DFT results

According to DFT-PBEsol, the band of the bend of OH bonded to Si (the higher in wavenumber of 2 such; one mode per cell) at the reacting site before the step Al-O-H* + Hf(NMe2)4 → Al-O-Hf(NMe2)3* + HNMe2 (earlier: AlMe3 monomer binds at O-H and loses Me as CH4, then H2O replaces the grafted group's Me with OH, releasing CH4 (twice)) on Q³ α-cristobalite SiO2(101) surface (4.9 SiOH nm⁻²) (1.6 nm² cell) (remark: not checked against measurements; rough, from few k-points) has an IIR per cell (in-plane, x + y) of 20 km/mol.